## the reaction HF* → F* + H* on Mo(110) precovered with 10.7 O per nm², 1.12 nm² cell
rev-vdW-DF2 results
remark: this method missed its lab check on clean surfaces' barriers; the layer rearranges into a lower form than its reference; the layer has a lower arrangement that the search missed
reverse activation barrier from the separately adsorbed products: 1.94 eV

## reaction N2H4* → 2 NH2* on Ru(0001) precovered with 1.9 (EtCp) per nm², supercell area of 1.59 nm²
RPBE//rev-vdW-DF2 results
reverse activation barrier from the separately adsorbed products: 2.23 eV